Calculated properties

| Formula | Space group | Method | Remark | m_e* [m₀] |
|---|---|---|---|---|
| KAcSnPbSe4 | I-4m2 | TASK | - | 0.18 |
| ordered Hg0.4Zn0.6S0.4Te0.6 | Imm2 | HSE06 | - | 0.09 |
| K2Ca2BiAs | P4mm | PBEsol | - | 0.19 |
| ordered Mg0.6Zn0.4S0.8Te0.2 | P1 | PBEsol | - | 0.20 |
| NaAlSe2S | Cm | HSEsol | - | 0.11 |
| GaNbO4 | F-43m | r2SCAN | doubtful | 0.81 |
| CuLu3Sb2Te2 | P-4m2 | HSE06 | - | 0.95 |
| SrGeV2O8 | P-3 | LDA+U | - | 2.92 |
| Al3PAs2 | I-4m2 | LDA | doubtful | 0.32 |
| AgHgPSe4 | Pc | rMS-RPBEl | - | 0.16 |
| ordered Ba0.5Sr1.5MgSb2 | Cm | r2SCAN | - | 0.34 |
| AuAlSSe | I2_12_12_1 | r2SCAN | - | 0.21 |